Simulation summary

HSE06 predicts that rhombohedral silver chromium disulfide (#160) has a calculated band gap of 2.04 eV.
r2SCAN+rVV10 gives the (10-17) surface of ScInTe3 (R3m) a surface energy of 0.52 J/m2.
r2SCAN+U predicts that BiCrO3 (Pnma) (remark: with spin-orbit coupling) has an energy above competing phases of 32 meV/atom.
HSE06 gives monoclinic LaAgZnAs2 (#10) a calculated band gap of 0.62 eV.
vdW-DF3-opt2 gives tetragonal BaRuB (#129) a net magnetic moment of 0.16 μB/atom.
r2SCAN predicts that rhombohedral Zn3In2Te6 (#146) has a net magnetic moment of 0.00 μB/atom.
r2SCAN+rVV10 predicts that chalcopyrite cadmium tin diarsenide has a net magnetic moment of 0.00 μB/atom.
r2SCAN+rVV10 gives the (10-1) facet of monoclinic Bi2O2(SO4) (#15) an ionization energy of 6.07 eV.
r2SCAN+rVV10 predicts that monoclinic gallium sesquitelluride (#9) has a net magnetic moment of 0.00 μB/atom.
r2SCAN+rVV10 predicts that orthorhombic CaMgPd (#62) has a formation energy of -0.57 eV/atom.
r2SCAN predicts that rhombohedral Ti2Cu2Be15 (#166) has a shear modulus of 132 GPa and a Young's modulus of 299 GPa.
r2SCAN gives rhombohedral La6TaO12 (#148) a largest atomic moment of 0.15 μB, a magnetisation of 0.04 T, a size of the spin polarisation at Fermi level of 99 % and a lead of parallel spins over the best other order of 11 meV per magnetic atom.
r2SCAN+DMFT at 600 K with a fixed double counting gives Mo3Mn3C (Fd-3m) a magnetic ions' share of the states at the poorer edge of the gap by DMFT, taken as 0 if there is no gap or a wide band sets it of 0.00 %.
r2SCAN+U gives monoclinic MnW(PO4)2 (#11) a shear modulus of 33 GPa and a Young's modulus of 81 GPa.
r2SCAN predicts that the (10-13) surface of HfCuGa (P63/mmc) has a surface energy of 1.83 J/m2.
r2SCAN gives trigonal V2Mn3Ga (#164) a density of 6.89 g/cm³, an energy above competing phases of -13 meV/atom, a cohesive energy of 3.94 eV/atom and a states at Fermi level of 0.50 per eV per atom.